Within r²SCAN, KAgRe2O8 in C2/m is found to have a Vzz at the K nucleus of -2.18 ×10²¹ V/m², an asymmetry parameter η of the K EFG tensor of 0.54, a K quadrupolar coupling magnitude of 3.17 MHz, a highest-frequency K NQR line of 1.66 MHz, a Vzz at the Ag nucleus of 7.32 ×10²¹ V/m² and an asymmetry parameter η of the Ag EFG tensor of 0.99.

Zr4VNi4P4 in #87 was studied in r²SCAN, where its ε1 at 633 nm equals 2.0 and its imaginary dielectric function ε2(633 nm) equals 15.

SbHCl6 in P-1 was studied in r2SCAN+rVV10, where its E_form equals -0.82 eV atom⁻¹.

Within r2SCAN+U, BaMn3(PO4)3 in #74 is found to have a band gap pressure coefficient of 12.4 meV/GPa, a calculated band gap volume deformation potential of -1.28 eV, a calculated dE_g^dir/d ln V of -1.28 eV, a volume scaling exponent of the magnetic moment of 0.09 and a bulk modulus (K) of 103 GPa.

Within r²SCAN, Ba3MgGa4 in #59 is found to have an average interband contribution to Im(ε) in the 800–2500 nm range of 24.

Within r²SCAN, Ag2AuSn in #119 is found to have an ε1 at 633 nm of -13 and an imaginary dielectric function ε2(633 nm) of 19.

Ca3Y3AgTe8 in #166 was studied in HSE, where its calculated smallest direct gap equals 0.64 eV, its calculated band gap with SOC equals 0.46 eV and its calculated min. direct gap (incl. SOC) equals 0.64 eV.

TmCu4Ag in #216 was studied in r²SCAN, where its CIELAB lightness L* equals 82, its CIE 1976 a* coordinate equals -5, its color parameter b* equals 6 and its C* equals 8.

EuPd2Bi2 in #129 was studied in r2SCAN+rVV10, where its Bader volume averaged over Eu sites equals 22.4 Å3, its Bader volume averaged over Pd sites equals 22.8 Å3 and its Bader volume averaged over Bi sites equals 27.6 Å3.

Na2BaSnO4 in #121 was studied in HSE, where its calculated smallest direct gap equals 4.20 eV, its calculated band gap with SOC equals 4.19 eV and its calculated min. direct gap (incl. SOC) equals 4.19 eV.

TiCrMn2 in #123 was studied in r²SCAN, where its Bader volume averaged over Ti sites equals 11.4 Å3, its Bader volume averaged over Cr sites equals 13.5 Å3 and its Bader volume averaged over Mn sites equals 16.1 Å3.

Within r2SCAN+U, CuMgGeO4 in #74 is found to have a net magnetic moment μ of 0.00 Bohr magnetons per atom.

Within r²SCAN, Fe4Rh in #139 is found to have a magnetic moment on the rhodium atom of 0.97 Bohr magnetons.

CaSn2O5 in P-1 was studied in r²SCAN, where its Sn 5s PDOS per atom integrated over occupied states equals 0.7, its normalized first moment of the occupied Sn 5s projected density of states about the VBM equals -6.09 eV, its Sn 5p PDOS per atom integrated over occupied states equals 0.9, its normalized first moment of the occupied Sn 5p projected density of states about the VBM equals -3.32 eV, its O 2p PDOS per atom integrated over occupied states equals 5.1 and its normalized first moment of the occupied O 2p projected density of states about the VBM equals -1.77 eV.

Within r²SCAN, Y2PtB10 in #55 is found to have a free-carrier plasma frequency of 3.35 eV, a r.m.s. Fermi speed of 5.54 ×10⁵ m/s, a ρλ of 25.7 ×10⁻¹⁶ Ω m², a minimum plasma frequency of 2.74 eV, a max. plasma freq. of 3.79 eV and a ρ × λ (best axis) of 19.5 ×10⁻¹⁶ Ω m².

Within r²SCAN, SrMg2In2 in #139 is found to have an imaginary part of the interband dielectric function at 0.5 eV of 24, an imaginary part of the interband dielectric function at 0.75 eV of 16, an imaginary part of the interband dielectric function at 1 eV of 13, an imaginary part of the interband dielectric function at 1.25 eV of 11, an imaginary part of the interband dielectric function at 1.5 eV of 24 and an imaginary part of the interband dielectric function at 2 eV of 18.

Within r²SCAN, BaPt2In in #166 is found to have a density of states at the Fermi level of 0.37 per eV per atom.

La3CTe in P21/m was studied in r2SCAN+rVV10, where its La 5d projected DOS at the Fermi level (states/eV per La atom) equals 0.67, its La 4f projected DOS at the Fermi level (states/eV per La atom) equals 0.048, its C 2p projected DOS at the Fermi level (states/eV per C atom) equals 0.079, its Te 5s projected DOS at the Fermi level (states/eV per Te atom) equals 0.005 and its Te 5p projected DOS at the Fermi level (states/eV per Te atom) equals 0.063.

Within r²SCAN, NiPd5Zn6 in #65 is found to have a reflectivity at 450 nm of 51 %, a reflectivity at 550 nm of 57 %, a reflectivity at 633 nm of 62 % and a reflectivity at 650 nm of 63 %.

Within r2SCAN+rVV10, HgNF in #14 is found to have an electron band mass of 0.74 m0.

Y5Te in #123 was studied in r²SCAN, where its E_form equals -0.42 eV atom⁻¹.

Hf6PdSn in #200 was studied in r²SCAN, where its E_form equals -0.25 eV atom⁻¹.

Within r²SCAN, Mg5Bi in R32 is found to have a Bader volume averaged over Mg sites of 18.0 Å3 and a Bader volume averaged over Bi sites of 53.2 Å3.

Within r²SCAN, YGa5Al in P4/mmm is found to have a shortest Ga–Al bond length of 2.62 Å, a NN Ga–Ga separation of 2.75 Å and a shortest Y–Ga bond length of 3.01 Å.